Calculated properties

Zr₂Pd₉Ga [P4/mmm, tetragonal]; PBEsol+DMFT; maximum dynamically screened moment of a d shell in the paramagnetic state 0.000 μ_B; largest instantaneous d-electron local moment 0.660 μ_B
W3MoS5Te3 [Cm], neutral Mo-on-Te antisite (site 3 of 3), 24-atom cell; PBEsol+DMFT; maximum dynamically screened moment of a d shell in the paramagnetic state 1.850 μ_B; largest instantaneous d-electron local moment 2.408 μ_B
BaRuV₂O₈(101̄0) slab [P3̄m1, trigonal], 9.5 Å slab; PBEsol+DMFT; maximum dynamically screened moment of a d shell in the paramagnetic state 0.892 μ_B; largest instantaneous d-electron local moment 1.664 μ_B
RhSeSO8 [Cm]; PBEsol+DMFT; maximum dynamically screened moment of a d shell in the paramagnetic state 0.842 μ_B; largest instantaneous d-electron local moment 1.427 μ_B
VNi [Cmmm, orthorhombic]; PBEsol+DMFT; maximum dynamically screened moment of a d shell in the paramagnetic state 0.233 μ_B; largest instantaneous d-electron local moment 1.911 μ_B; quasi-particle mass in units of the bare band mass 1.395
Mn3Co8Si5 [Pm-3m], Re substituting for Mn, 1 in 6; PBEsol+DMFT; maximum dynamically screened moment of a d shell in the paramagnetic state 3.367 μ_B; largest instantaneous d-electron local moment 3.553 μ_B
Li₂MnTeO₆ [R3, rhombohedral]; PBEsol+DMFT; maximum dynamically screened moment of a d shell in the paramagnetic state 2.955 μ_B; largest instantaneous d-electron local moment 3.156 μ_B
Fe₈Ni(100) slab [I4/mmm, tetragonal], 8.4 Å slab; PBEsol+DMFT; maximum dynamically screened moment of a d shell in the paramagnetic state 2.757 μ_B; largest instantaneous d-electron local moment 2.898 μ_B
MnVSe₃ [Pm, monoclinic], neutral missing Mn atom, supercell of 30 atoms; PBEsol+DMFT; maximum dynamically screened moment of a d shell in the paramagnetic state 3.797 μ_B; largest instantaneous d-electron local moment 3.932 μ_B
SrRu₂SiP [I4mm, tetragonal], Mn-for-Ru substitution, on 1 of 10 sublattice sites; PBEsol+DMFT; maximum dynamically screened moment of a d shell in the paramagnetic state 1.402 μ_B; largest instantaneous d-electron local moment 2.300 μ_B
RbMnI3 [P-1]; PBEsol+DMFT; maximum dynamically screened moment of a d shell in the paramagnetic state 4.850 μ_B; largest instantaneous d-electron local moment 4.865 μ_B
PdRuF₆ [R3̄, rhombohedral]; PBEsol+DMFT; maximum dynamically screened moment of a d shell in the paramagnetic state 1.874 μ_B; largest instantaneous d-electron local moment 2.084 μ_B
elemental iron (Fe), (0001)-oriented film, ca. 8 Å thick, outermost iron exchanged for silver; PBEsol+DMFT; maximum dynamically screened moment of a d shell in the paramagnetic state 0.758 μ_B; largest instantaneous d-electron local moment 1.959 μ_B; quasi-particle mass in units of the bare band mass 1.934
Pt₃Cu₄ [R3, rhombohedral], Ni-for-Cu substitution (site 1 of 2), on 1 of 16 sublattice sites; PBEsol+DMFT; maximum dynamically screened moment of a d shell in the paramagnetic state 0.310 μ_B; largest instantaneous d-electron local moment 1.038 μ_B
Nb₂MnFe₂Al [Cmcm, orthorhombic]; PBEsol+DMFT; maximum dynamically screened moment of a d shell in the paramagnetic state 1.568 μ_B; largest instantaneous d-electron local moment 2.482 μ_B; quasi-particle mass in units of the bare band mass 2.694
VAu₈(110) slab [I4/mmm, tetragonal], 18.5 Å slab; PBEsol+DMFT (remark: not the ground state); maximum dynamically screened moment of a d shell in the paramagnetic state 3.177 μ_B; largest instantaneous d-electron local moment 3.369 μ_B
FeNi₄Al [C2/m, monoclinic]; PBEsol+DMFT; maximum dynamically screened moment of a d shell in the paramagnetic state 2.123 μ_B; largest instantaneous d-electron local moment 2.519 μ_B
SrMnNiAs₂ [I4̄m2, tetragonal]; PBEsol+DMFT; maximum dynamically screened moment of a d shell in the paramagnetic state 2.572 μ_B; largest instantaneous d-electron local moment 3.018 μ_B
Cu2Sb-type manganese aluminum germanide [P4/nmm, tetragonal], Li-for-Ge substitution, on 1 of 8 sublattice sites; PBEsol+DMFT; maximum dynamically screened moment of a d shell in the paramagnetic state 1.981 μ_B; largest instantaneous d-electron local moment 2.591 μ_B
MnPd [P4/mmm, tetragonal]; PBEsol+DMFT (remark: not the ground state); maximum dynamically screened moment of a d shell in the paramagnetic state 3.935 μ_B; largest instantaneous d-electron local moment 4.019 μ_B
Rh₂Ni₃, (0001)-oriented film, t_film ≈ 10 Å, surface ∥ parent {111}_cubic, outermost Ni → Co; PBEsol+DMFT; maximum dynamically screened moment of a d shell in the paramagnetic state 1.369 μ_B; largest instantaneous d-electron local moment 1.830 μ_B; quasi-particle mass in units of the bare band mass 3.140
YFeAl₄(001) slab [Pmma, orthorhombic], 13.3 Å slab; PBEsol+DMFT; maximum dynamically screened moment of a d shell in the paramagnetic state 0.564 μ_B; largest instantaneous d-electron local moment 1.762 μ_B; quasi-particle mass in units of the bare band mass 1.271
ScNi₅ [P6/mmm, hexagonal], Al-for-Ni substitution (6-fold site), 10% Al substitution; PBEsol+DMFT; maximum dynamically screened moment of a d shell in the paramagnetic state 0.143 μ_B; largest instantaneous d-electron local moment 1.016 μ_B
MnGeN2 [Pna21]; PBEsol+DMFT; maximum dynamically screened moment of a d shell in the paramagnetic state 4.732 μ_B; largest instantaneous d-electron local moment 4.761 μ_B
HfTi₆Sn₄(101̄1) slab [R3̄m, rhombohedral], 4.8 Å slab; PBEsol+DMFT; maximum dynamically screened moment of a d shell in the paramagnetic state 0.260 μ_B; largest instantaneous d-electron local moment 1.683 μ_B; quasi-particle mass in units of the bare band mass 1.211
Pd₄Au₃Al [Fmmm, orthorhombic]; PBEsol+DMFT; maximum dynamically screened moment of a d shell in the paramagnetic state 0.000 μ_B; largest instantaneous d-electron local moment 0.655 μ_B; quasi-particle mass in units of the bare band mass 1.020
MnCoNiSe₃ [P2₁/m, monoclinic], ultrathin sheet, 1 ML; PBEsol+DMFT; maximum dynamically screened moment of a d shell in the paramagnetic state 3.346 μ_B; largest instantaneous d-electron local moment 3.584 μ_B
Y7FeI12 [R-3], Sc substituting for Y (6-fold site), 1 in 14; PBEsol+DMFT; maximum dynamically screened moment of a d shell in the paramagnetic state 0.074 μ_B; largest instantaneous d-electron local moment 1.664 μ_B
ReFeP, (010)-oriented film, ca. 8 Å thick, outermost iron exchanged for cobalt; PBEsol+DMFT; maximum dynamically screened moment of a d shell in the paramagnetic state 0.231 μ_B; largest instantaneous d-electron local moment 1.670 μ_B; quasi-particle mass in units of the bare band mass 1.243
MgNi9Sb2 [P4/mmm]; PBEsol+DMFT; maximum dynamically screened moment of a d shell in the paramagnetic state 0.246 μ_B; largest instantaneous d-electron local moment 0.985 μ_B
Fe₂PtNi(100) slab [I4/mmm, tetragonal], 5.5 Å slab; PBEsol+DMFT; maximum dynamically screened moment of a d shell in the paramagnetic state 2.839 μ_B; largest instantaneous d-electron local moment 2.959 μ_B
Ba₂V₂Ni₂As₃P [C2, monoclinic]; PBEsol+DMFT; maximum dynamically screened moment of a d shell in the paramagnetic state 0.990 μ_B; largest instantaneous d-electron local moment 2.108 μ_B; quasi-particle mass in units of the bare band mass 1.971